DFT results

At the r2SCAN with semicore states level, an In atom (bonded to 6 O at 2.15 to 2.40 Å) in amorphous In-Ga-Zn oxide (In:Ga:Zn = 3:1:1) (defect-free, quenched sample 1) (remark: such values missed their lab check, which had only other elements; a learned potential made the glass) shows an indium-115 quadrupolar coupling C_Q of 174 MHz.

According to r2SCAN, Hf incorporated on the Si sublattice next to C incorporated on the Si sublattice in β-silicon nitride (q = 0, point group C1, approximately Cs) has a shortest C–N bond length at the defect of 1.347 angstrom and a total spin moment m$_{spin}$ of 0 μB.

At the r2SCAN with semicore states level, an O atom (bonded to 1 In, 1 Ga and 2 Zn at 2.01 to 2.21 Å) in amorphous In-Ga-Zn oxide (In:Ga:Zn = 1:3:6) (defect-free, quenched sample 4) (remark: such values missed their lab check; a learned potential made the glass) shows a ¹⁷O QCC (C_Q) of -2.26 MHz.

According to binary-encounter-Bethe (BEB) theory on Hartree-Fock orbitals with an ωB97M-V threshold, gaseous Fe(acac)2 (name: bis(acetylacetonato)iron) (remark: not checked against measurements; Hartree-Fock's electronic state may differ from DFT's) has a maximum total ionisation cross section by electron impact of 30.9 Å² and a peak position of the electron-impact ionization cross section of 84 eV.

According to PBE0-D3(BJ), gaseous SnCp2 has a smallest Sn-C interatomic distance, central atom to ligand of 2.527 angstrom, a longest tin-carbon distance from centre to ligand of 2.873 angstrom, an intrinsic atomic orbital partial charge on the central tin of 0.76 e and a q$_{Bader}$(Sn), central atom of 1.02 e.

According to r2SCAN, H at an interstitial site next to S incorporated on the N sublattice in wurtzite gallium nitride (No. 186) (charge 0, Cs symmetry, local vibrational mode: the 3rd highest of 3) has a fractional contribution of the defect's hydrogen atom to the kinetic energy of the mode of 0.93 and an angle between the c axis and the displacement of the defect H atom of 19 degrees.

At the RPBE//rev-vdW-DF2 level, an adlayer of MoCp on Mo(110) (1.12 nm² cell) (remark: not checked against measurements) shows an E$_f$ per adsorbate at 0.9 nm⁻² (average, referenced to Mo(s), CH$_4$(g) and H$_2$(g)) of 6.12 eV, an E$_f$ per adsorbate at 2.7 nm⁻² (average, referenced to Mo(s), CH$_4$(g) and H$_2$(g)) of 6.05 eV, an E$_f$ per adsorbate at 3.6 nm⁻² (average, referenced to Mo(s), CH$_4$(g) and H$_2$(g)) of 6.21 eV and an E$_f$ per adsorbate at 4.5 nm⁻² (average, referenced to Mo(s), CH$_4$(g) and H$_2$(g)) of 6.71 eV.

According to r2SCAN-D4//ωB97X-D3(BJ), the gas-phase ion-pair formation e⁻ + SiF3(NHMe) → SiF2(NHMe)⁺ + F⁻ + e⁻ (remark: not checked against measurements) has a thermochemical threshold at 0 K of 10.94 eV.

According to r2SCAN, an O atom (bonded to 2 In, 1 Ga and 1 Zn; 3.17 Å from the defect) at an O vacancy (charge +2; the missing O was bonded to 1 In, 2 Ga and 1 Zn; nearest metals In at 2.2 Å, Zn at 2.4 Å, Ga at 2.5 Å, Ga at 2.8 Å and In at 3.1 Å) in non-crystalline InGaZnO$_4$ formed by cooling at 3 kelvin per picosecond (remark: such values missed their lab check; a learned potential made the glass) has a ¹⁷O QCC (C_Q) of 4.21 MHz and a quadrupolar asymmetry of 0.29.

At the r2SCAN level, Hf incorporated on the Al sublattice in w-aluminum nitride shows a Bader charge of the Hf atom in charge state +1 of 2.34 e.

According to ωB97M-V//ωB97X-D3(BJ), the gas-phase dissociative electron attachment e⁻ + BHMe2 → BMe2 + H⁻ (remark: not checked against measurements) has a thermochemical threshold at 0 K of 3.69 eV.

According to LDA, perovskite-phase BaZrO$_3$ (I4/mcm film in (001) orientation, strained -1% along both in-plane directions, a ≤ b in the pseudocubic basis) (remark: the same calculation in PBEsol on the r2SCAN+rVV10 structure missed its lab check) has an optical dielectric constant along the a axis of 4.92, an ε^∞_bb of 4.92 and a cc component of the high-frequency dielectric tensor ε$_∞$ of 4.98.

At the RPBE//rev-vdW-DF2 level, O$_2$(ads) → 2 O(ads) on Rh(111) with 4.0 preadsorbed Cl atoms per nm² (slab cell with a surface area of 1.01 nm²) (remark: any barrier to entering the layer is left out) shows a transition-state energy referenced to the vapor-phase reactant of -0.47 eV.

According to ωB97M-V//ωB97X-D3(BJ), the gas-phase dissociation SiMeBr3⁻ → SiMeBr2 + Br⁻ (remark: not checked against measurements) has a ΔE of dissociation at 0 K of 1.46 eV.

According to transition-state theory on r2SCAN+rVV10, the reaction WCl5 → WCl4* + Cl* at a full inhibitor layer of aniline (bound by aniline → C6H6N* + ½ H2; 2.0 per nm²), less one molecule per cell, on clean (110) facet of W (supercell area 1.48 nm², p$_{gas}$ = 10 Pa) (remark: not checked against measurements; with estimated vibrations) has a log10 of the forward prefactor in s⁻¹ at 400 °C, with the adsorbed state as the initial state of 13.2 and a log10(k/s⁻¹) from the adsorbed state at 400 °C of 10.9.

According to r2SCAN, Mg incorporated on the Hf sublattice in HfSiO$_4$ (hafnium silicate) (No. 141) has a nearest-neighbour distance d$_{NN}$ of Mg (neighbour: O), charge 0 of 2.01 angstrom, a Mg displacement from the ideal lattice site, charge state 0 of 0.31 angstrom, a nearest-neighbour distance d$_{NN}$ of Mg (neighbour: O), charge -1 of 2.01 angstrom and a Mg displacement from the ideal lattice site, charge state -1 of 0.15 angstrom.

According to DD-PBE0 on HSE06 geometries, Sc at an interstitial site in silicon-I (charge 0, spin 3/2, about Td symmetry, nucleus: Si with 4 Si at 2.35 to 2.36 Å, 5.96 Å from the atom with the most spin, mean of 12 alike) (remark: the ground state is unsure; sensitive to the k-mesh; the isotropic part lacks core polarization) has an isotropic HFCC of ²⁹Si of -5.95 MHz and a ²⁹Si dipolar hyperfine coupling T (A∥ = a$_{iso}$ + 2T) of -0.19 MHz.

At the r2SCAN level, Mo at an interstitial site in 4H-silicon carbide (No. 186) (4H, q = 0) shows an average partial charge from Bader analysis of 3 silicon atoms 2.2 Å away from the defect center of 2.61 e, an average partial charge from Bader analysis of 3 carbon atoms 2.2 Å away from the defect center of -2.69 e, an average partial charge from Bader analysis of 3 carbon atoms 2.3 Å away from the defect center of -2.56 e, an average partial charge from Bader analysis of 3 silicon atoms 2.5 Å away from the defect center of 2.64 e, an average partial charge from Bader analysis of 3 silicon atoms 3.7 Å away from the defect center of 2.73 e and an atoms-in-molecules (AIM) charge of one silicon atom 4.0 Å from the defect's center of 2.78 e.

At the rev-vdW-DF2//PBE0-D3(BJ) level, the gas-phase reaction WOCl3 → WCl3 + O (remark: not checked against measurements) shows a heat of reaction, ΔH, at 298 K of 735.7 kJ mol⁻¹.

At the r2SCAN+rVV10 + harmonic transition-state theory on rescaled r2SCAN geometries and vibrations level, interstitial F (F$_{i}$) diffusion in PtAl$_2$ (platinum dialuminide) (No. 225) (exposed to F$_2$ at 1 bar, extrapolated from infinite dilution, ignoring compound formation) (remark: not checked against measurements; a lower, broken-up form of the interstitial isn't counted; one hop wasn't confirmed by a DFT saddle, so a barrier may be higher; in at least one functional the barrier is too small to resolve; beyond the dilute limit, so only a formal value) shows a log₁₀ of the permeability Φ (atoms m⁻¹ s⁻¹) at 100 °C of 39.7, a log₁₀ of the permeability Φ (atoms m⁻¹ s⁻¹) at 400 °C of 30.1 and a log₁₀ of the permeability Φ (atoms m⁻¹ s⁻¹) at 800 °C of 25.8.

At the CCSD(T)//ωB97X-D3(BJ) level, the gas-phase electron-impact dissociative ionization PH$_2$(SiH$_3$) + e⁻ → PH(SiH$_3$)⁺ (rearranged) + H + 2e⁻ (remark: not checked against measurements) shows a thermochemical threshold at 0 K of 11.18 eV.

At the ωB97M-V//ωB97X-D3(BJ) level, the gas-phase ion-pair formation e⁻ + PtF6 → PtF5⁺ + F⁻ + e⁻ (remark: not checked against measurements) shows a thermochemical threshold at 0 K of 11.83 eV.

According to r2SCAN+rVV10, monoclinic (P21/c) ZrO2 with Ge on 6.25% of the cation sites (clamped to the polar phase's (001) plane at -3% biaxial strain, in its own lowest orientation, one quasi-random Zr30Ge2O64 cell) has a Ge effective coordination number of 5.7, an average bond length of Ge of 1.911 angstrom, a Zr effective coordination number of 6.4, an average bond length of Zr of 2.112 angstrom, an O effective coordination number of 3.2 and an average bond length of O of 2.096 angstrom.

At the PBEsol level, an isolated 0.79 nm thick (0001) slab of Co (cobalt) (No. 194) (thickness 4 ML, temperature 300 K, current direction [11-20]) (remark: not checked against measurements; a lower magnetic state may have been missed) shows a conductance per unit width in the ballistic limit of 12.6 G₀/nm, a specific ballistic conductance G$_b$/A of 1.24 ×10¹⁵ S/m², a ballistic conductance per unit area relative to bulk of 1.11, a relative conductivity σ/σ$_{bulk}$ (constant-τ approximation, same τ for both) of 1.31 and a G↑/(G↑ + G↓) in the ballistic limit (↑ = majority spin) of 44 %.

According to r2SCAN+rVV10 on rescaled rev-vdW-DF2 geometries, outward diffusion of O at the Ru/Si-terminated CsCl-type RuSi(110) surface (1.4 O atoms/nm², from the lowest-energy site at a depth of 2.15–4.3 Å to the lowest-energy site within 2.15 Å below the surface) (remark: not checked against measurements) has an overall activation barrier E$_a$ (not ZPE-corrected) of 0.44 eV.

According to optB88-vdW//rev-vdW-DF2, the reaction CH3N(CH2)CH2* → CH3N(CH)CH2* + H* on Al/Ir-terminated IrAl(110) (remark: not checked against measurements) has a reaction energy for separately adsorbed reactants and products of -0.14 eV.

According to PBE0-D3(BJ), the gas-phase reaction NbH3Cp2 → NbHCp2 + H2 (remark: not checked against measurements) has a heat of reaction, ΔH, at 298 K of 90.3 kJ mol⁻¹ and a ΔS at 298 K and 1 bar of 143 J/(mol K).

According to r2SCAN+rVV10//rev-vdW-DF2, the reaction AlI3* → AlI2* + I* on Al-terminated θ-CuAl2(001) (remark: the same calculation in rev-vdW-DF2 missed its lab check; an earlier saddle may be higher; no saddle was found on the path) has a proposed-path barrier height above the adsorbed initial state of 0.19 eV and an energy of the highest point on the proposed path relative to the gas-phase reactant of -1.95 eV.

According to r2SCAN, an O atom (bonded to 2 In and 2 Zn; 2.46 Å from the defect) at interstitial H (charge -1; as H on metal; nearest metals Zn at 1.6 Å, In at 2.0 Å, Zn at 2.3 Å, Zn at 2.8 Å and In at 3.3 Å) in amorphous In-Zn-O with In:Zn = 1:2 (remark: such values missed their lab check; a learned potential made the glass; usually not the lowest form at this charge) has a ¹⁷O QCC (C_Q) of 1.83 MHz and a quadrupolar asymmetry of 0.49.

At the r2SCAN+rVV10 level, a free-standing Hf$_{0.5}$Zr$_{0.5}$O$_2$ slab (parent phase: monoclinic P21/c, orientation: (-111), cation layers: 5) (Hf and Zr ordered in alternating planes, 4 × (O → 2 F) per face per 44 Å² surface cell) (remark: not checked against measurements) shows a vertical distance from cation layer 1 to cation layer 2, counted from the face where the vacuum level is higher of 3.273 angstrom, a vertical distance from cation layer 2 to cation layer 3, counted from the face where the vacuum level is higher of 3.150 angstrom, a vertical distance from cation layer 3 to cation layer 4, counted from the face where the vacuum level is higher of 3.149 angstrom and a vertical distance from cation layer 4 to cation layer 5, counted from the face where the vacuum level is higher of 3.319 angstrom.

According to TASK, H_i near the a-Al$_2$O$_3$/a-SiO$_2$ interface (on the a-Al$_2$O$_3$ side, 2.1 Å from interface 1, bonds: 1 O at charge +1, 2 Al at charge -1) (remark: one site in one model; a metastable level in HSE06; its depth differs with its charge; the same calculation in HSE06 missed its lab check) has a +1/0 CTL referenced to the VBM of amorphous Al$_2$O$_3$ of 4.27 eV and a 0/-1 CTL referenced to the VBM of amorphous Al$_2$O$_3$ of 1.05 eV.

According to r2SCAN, an O vacancy holding one H in amorphous In-Zn oxide (In:Zn = 5:1) (mean over sites) (remark: a learned potential made the glass; not checked against measurements; in r2SCAN it would probably ionise first at some sites) has a lowest single-hop barrier from metal-bound H to hydroxyl, charge state +1 of 1.09 eV.